Simulation summary

In3GaSb2N2 (Pm) by GGA-PBEsol => density of states within about 0.4 eV of the Fermi level 0.173 states/eV per atom, energy of mixing from In3GaN4 and In3GaSb4 in the Pm structure 182.5 meV/atom
indium gallium arsenide (InGa5As6) (Cm) by GGA-PBE => energy of formation -0.32 eV/atom
hafnium zirconium nitride (HfZr2N3) (Immm) by SevenNet-l3i5 (machine-learned potential) (remark: without LO-TO splitting) => top optical phonon 477 cm-1
potassium mercury oxide (K2HgO2) (I4/mmm), Sb at the Hg position (SbHg), 1 out of 5 by PET-OMat-S (machine-learned potential) => substitution energy -0.66 eV
WSSe (R3m) by PBE+D3(BJ) => hole mass (harmonic mean over directions) 0.702 m_e
PtCuAl4 (I422), neutral Cu-on-Al antisite, 24-atom cell, from the pure elements by GGA-PBE => defect formation energy 0.70 eV
GeSi5N8 (Pm), neutral Si vacancy (site 2 of 5), 28-atom cell, from the pure elements by GGA-PBE => defect formation energy 11.20 eV
In4Se3S (Cm), 2D sheet, 1L by PBE+D3(BJ) => calculated band gap 1.67 eV
intermetallic Cu3Sn, (0001) thin film, t ≈ 9 Å, outermost Sn atoms replaced with Rh by LDA (remark: doubtful) => density of states within about 0.2 eV of the Fermi level 0.354 states/eV per atom
cadmium zinc telluride (CdZnTe2) (P3m1) by GGA-PBE => lattice constant a 4.509 Å, lattice constant c 7.458 Å
Hf3Zr3C2N2 (P1), Se at the N position (SeN) (next to 4 Hf and 2 Zr), 1 out of 6 by r²SCAN (remark: doubtful: it includes the strain energy of another functional's geometry) => substitution energy 3.16 eV
Rb2HfI5Cl (I4mm) by GGA-PBE (remark: doubtful: the cell and its end members may not have kept one structure) => energy of mixing from Rb2HfCl6 and Rb2HfI6 in the Fm-3m structure 4.454 meV/atom
iron niobium oxide (FeNbO4) (F222), Mn at the Fe position (MnFe), 1 out of 8 by r²SCAN => net spin moment of the cell 1 μB, largest spin moment on one atom 3.849 μB
BaSr (Cmmm) by MACE-MPA-0 (machine-learned potential) => energy of formation 0.01 eV/atom
sodium lithium chromium oxide (NaLiCr2O4) (P-1), neutral N interstitial (N_i), calculated in a cell of 32 atoms by GGA-PBE => net spin moment of the cell 1 μB, largest spin moment on one atom 2.301 μB
HfSSe (P21/m) by PBE+D3(BJ) => lattice constant a 5.972 Å, lattice constant b 3.656 Å, lattice constant c 6.327 Å, density 6.961 g/cm³, mean distance to the nearest neighbour 2.573 Å, mean distance from Se to its 3 nearest neighbours 2.669 Å
cadmium zinc oxide (CdZn5O6) (P3m1), neutral O vacancy (VO) (site 6 of 6), 36-atom host supercell, chemical potentials taken from the elemental phases by r²SCAN => defect formation energy 4.24 eV
NbVAsP (Imm2) by GGA-PBE (remark: doubtful) => mean Fermi velocity 2.526 10⁵ m/s
ruthenium palladium silicide (RuPdSi4) (R-3m), neutral Pd antisite on the Ru site (PdRu), calculated in a cell of 24 atoms by GGA-PBE => density of states within about 0.4 eV of the Fermi level 0.265 states/eV per atom
intermetallic AlCu(110) surface (P4/mmm), thickness t = 18.0 Å by SevenNet-l3i5 (machine-learned potential) => surface energy 1.19 J/m2
B2NP (R3m), (11-20) surface, 5.8 Å film by r²SCAN => ionization energy 5.55 eV
TiGeAs2O (P21) by MACE-MPA-0 (machine-learned potential) (remark: doubtful: it relaxed to a cell whose proportions differ from the given one's by over 8%) => bulk modulus 21 GPa
V2TaNbAs4Br4, 2D sheet by GGA-PBEsol => mean distance to the nearest neighbour 2.518 Å, height between the outermost atoms 3.404 Å, lattice constant a 6.756 Å, lattice constant b 11.67 Å, mean distance from Nb to its 6 nearest neighbours 2.614 Å, mean distance from Ta to its 6 nearest neighbours 2.599 Å
intermetallic AuCuCd2Pb2(110) surface (F222), thickness t = 7.1 Å by GGA-PBE => work function 3.95 eV
Fe8Co4Ni3Pd (Pmm2) by optB88-vdW (remark: doubtful: it includes the strain energy of another functional's geometry) => energy of mixing from Fe2CoNi and Fe2CoPd in the Pmma structure 16.40 meV/atom
TaWTe4 (P-6m2), neutral Te vacancy (next to 3 W), 24-atom cell, from the pure elements by rev-vdW-DF2 => defect formation energy 3.07 eV
potassium cadmium phosphide (KCd4P3) (R-3m), (0001) biaxial strain, ε∥ = -3% by HSE => calculated widest gap near the Fermi level 0.806 eV, calculated gap between filled and empty levels 0.806 eV
Nb2SSe3 (P-6m2), neutral Se vacancy (site 2 of 3), 36-atom cell, from the pure elements by r²SCAN (remark: doubtful: it includes the strain energy of another functional's geometry) => defect formation energy 2.24 eV
YNaOS(11-20) surface (P3m1), thickness t = 6.4 Å by GGA-PBE (remark: doubtful: it includes the strain energy of another functional's geometry) => surface energy 0.43 J/m2
beta-HgS(110) surface (F-43m), thickness t = 10.4 Å by GGA-PBEsol => mean distance to the nearest neighbour 2.496 Å, distance between the film's outermost nuclei 8.635 Å, shortest distance between two atoms 2.464 Å
SnSiO4(100) surface (P-421m), thickness t = 6.7 Å by HSE06@PBE => calculated smallest direct gap 3.752 eV
La2LuScO6 (Pm) by MACE-MPA-0 (machine-learned potential) (remark: doubtful: the cell and its end members may not have kept one structure) => energy of mixing from LaLuO3 and LaScO3 in the P21/m structure 5.201 meV/atom